Simulation summary

r2SCAN predicts that a Ga atom (bonded to 4 O at 1.82 to 1.95 Å) in low-density amorphous InGaZnO4 (4.75 g/cm³) (defect-free, melt-quenched sample 6) (remark: such values missed their lab check; a learned potential made the glass) has a quadrupole coupling C_Q of ⁷¹Ga of -23.0 MHz and a field-gradient asymmetry η of 0.27.